DFT results

- Fe (Fm-3m, No. 225): LDA density of states N(E) averaged over approximately E<sub>F</sub> ± 0.2 eV 1.656 states/eV per atom, mean Fermi velocity ⟨v<sub>F</sub>⟩ 3.712 10⁵ m/s
- dysprosium cobalt platinum oxide (Dy<sub>2</sub>CoPtO<sub>6</sub>) (P2<sub>1</sub>/c, No. 14): PBE+U V/N 11.8 Å3/atom
- GaAl<sub>2</sub>AsSb<sub>2</sub> (Pm, No. 6), +1.5% shear strain between [010] and [100]: PW91 average electron effective mass 0.04 m0
- L12 PdCu<sub>3</sub> (Pm-3m, No. 221): PET-OMAD-S (machine-learned potential) (remark: without LO-TO splitting) highest-frequency Γ mode without LO–TO splitting 244 cm^-1